Compound	Symmetry	Case	Method	Remark	Result
Zn3MgSTe3	Pm, #6	I-on-Te substitution (next to 2 Mg and 2 Zn), 1-in-12 replacement	r2SCAN meta-GGA	-	unit cell dimension a 7.370 angstrom; b 4.264 angstrom; c lattice constant 7.445 angstrom; average of the 4 shortest interatomic distances from the doping site 2.981 angstrom; change in average atomic volume 1.142 %
PbSi2Ge3	C2221, #20	-	DFT (PBEsol)	-	Voigt–Reuss–Hill shear modulus 41.97 GPa; E_VRH 103.4 GPa; maximum zone-centre phonon frequency ω_max of the modelled cell 395.7 1/cm; ν_VRH 0.232; speed of sound (longitudinal, polycrystalline) 4.670 km s⁻¹; transverse sound velocity v_t of the polycrystalline aggregate 2.757 km s⁻¹
BiAuPd4Mg2	R-3m, #166	(11-20) face, slab thickness = 9.1 Å	DFT (PBEsol)	-	average DOS within approximately ±0.2 eV of the Fermi level 0.422 states/eV per atom
Zr2Sn	P4/nmm	-	WC	doubtful: it includes the strain energy of another functional's geometry	E_form -0.50 eV per atom
Sc2CsF7	Cmmm, #65	neutral F monovacancy (site 3 of 3), cell size N_atoms = 30	r2SCAN meta-GGA	-	total magnetic moment per cell 1 Bohr magnetons; largest local magnetic moment (spin contribution) 0.143 Bohr magnetons
MoTaS2Se2	P2/m, #10	-	rVV10	-	wavenumber of the lowest-lying optical phonon at the Brillouin zone centre (negative if imaginary) 20.29 1/cm
CaYCuTe3	P21/m	(010) surface, 8.4 Å film	r2SCAN meta-GGA	-	EA 3.34 eV
ZnCu2SiSSe3	P1, #1	neutral Se monovacancy (site 1 of 2), cell size N_atoms = 40	B3PW91	doubtful	theoretical maximum gap around the Fermi energy 1.435 eV
Ir3RuSc4	I4/mmm, #139	neutral Sc monovacancy, relative to the pure elements, supercell of 32 atoms	r2SCAN+D3(BJ)-ATM+SOC	doubtful: it includes the strain energy of another functional's geometry	defect formation energy 5.51 eV
CoSn2	I4/mcm	Ta substituting for Co, 1 in 8	TASK	-	average DOS within approximately ±0.4 eV of the Fermi level 0.500 states/eV per atom
Fe2RbTe3	C2221, #20	Co-on-Fe substitution, 1-in-8 replacement	DFT (PBEsol)	doubtful: it relaxed to a cell whose proportions differ from the given one's by over 8%	substitution energy E_sub 0.09 eV
PtTi3	Pm-3n, #223	-	vdW-DF-cx	-	average DOS within approximately ±0.4 eV of the Fermi level 1.257 states/eV per atom
AlSCl	P3m1, #156	-	r2SCAN+D3(BJ)	-	volume per atom 23.0 Å^3/atom
InPd8	I4/mmm, #139	-	r2SCAN meta-GGA	-	volume per atom 15.4 Å^3/atom
HgCuAgSiSe4	I-4, #82	In-on-Hg substitution, 1-in-4 replacement	r2SCAN meta-GGA	-	substitution energy E_sub -0.29 eV
SnGeTe3	P-31m, #162	-	PET-OMat-S (machine-learned potential)	doubtful: it includes the strain energy of another functional's geometry	E_form -0.14 eV per atom